First-principles data

compound	system	method	remark	result
hydroxylated monoclinic ZrO2(-111), with 4.5 bridging OH per nm²	band of the bend of OH bonded to Hf and Zr (the highest in wavenumber of 3 such; one mode per cell) at the reacting site after the step O-H* + HfCl4 → O-HfCl3* + HCl, 1.3 nm² cell	GGA-PBEsol	not checked against measurements; the product may have lower forms	infrared band strength per cell for out-of-plane polarisation 26 km/mol
amorphous mixed oxide of indium, gallium and zinc in the atomic proportions 4:1:1	O atom (bonded to 4 In; 3.10 Å from the defect) at interstitial H (charge -1; as H on metal; nearest metals In at 1.8 Å, In at 1.9 Å, Zn at 3.1 Å, In at 3.3 Å and Ga at 3.3 Å)	LAK on r2SCAN geometries	such values missed their lab check; a learned potential made the glass; usually not the lowest form at this charge	¹⁷O C_Q 2.38 MHz
reaction Ti(CH3CH(CH3)O)2* → Ti(CH3CH(CH3)O)* + CH3CH(CH3)O* on Al-terminated γ-TiAl(110)	-	RPBE//rev-vdW-DF2	this method puts whole depositions too far uphill; may include the slab's own magnetism	surface reaction energy ΔE, each adsorbate in its own cell 0.80 eV
corundum (aluminum(III) oxide)	Mo atom occupying an Al lattice site (Mo(Al)), in its lowest form at each charge	HSE06 hybrid DFT	the supercell may bias an open shell's anisotropy; not checked against measurements	formation energy relative to the unstrained crystal at -1.5% hydrostatic volume strain, charge -1, Fermi energy at the valence band edge 266 meV; formation energy relative to the unstrained crystal at +1.5% hydrostatic volume strain, charge -1, Fermi energy at the valence band edge -258 meV; strain-induced shift in formation energy under -2% in-plane biaxial strain on (001), q = -1, E_F = E_VBM 553 meV; strain-induced shift in formation energy under +2% in-plane biaxial strain on (001), q = -1, E_F = E_VBM -824 meV; formation energy relative to the unstrained crystal at -1% strain under [100] uniaxial stress, charge -1, Fermi energy at the valence band edge 76 meV; formation energy relative to the unstrained crystal at +1% strain under [100] uniaxial stress, charge -1, Fermi energy at the valence band edge -145 meV